DFT results

dried amorphous SiO2, with strained, exposed Si and 1.4 free OH per nm², Hf atom (in C6H16HfN2; bonded to 2 N, and to 3 O of the surface) of reacted Hf(NEtMe)4 (split into C6H16HfN2 (on O and Si) and 2 × C3H8N (on Si)), coverage 0.69 per nm² by HSE06 ΔSCF on r2SCAN+rVV10 geometries (remark: not checked against measurements; one small patch, and a learned potential made the glass; the surface is metastable, as it has a lower form; other products may be lower; less sure for a transition metal in a compound) → core-level Hf 4f7/2 binding-energy shift (relative to Hf bonded to 4 N in gaseous Hf(NEtMe)4) 1.24 eV
hydroxylated monoclinic HfO₂(1̄11) surface (2.3 terminal OH/nm², 2.3 bridging OH/nm²), surface Hf atom (bonded to 6 O, and to N of the adsorbate; 1.5 Å below the adsorbate-free surface's top heavy atom) beside the adsorbed product of the step O-H* + O-Hf(NEt2)3* → (O)2Hf(NEt2)2* + HNEt2 (earlier: Hf(NEt2)4 binds at O-H and loses NEt2 as HNEt2), adsorption density 0.76 nm⁻² by r2SCAN ΔSCF on r2SCAN+rVV10 geometries (remark: its lab check passed, but had no case like this; the product may have lower forms; less sure for a transition metal in a compound) → core-level Hf 4f7/2 binding-energy shift (relative to the substrate's own line) -0.17 eV, initial-state part of the Hf 4f7/2 shift (relative to the substrate's own line) -0.15 eV, final-state (screening) part of the Hf 4f7/2 shift (relative to the substrate's own line) -0.02 eV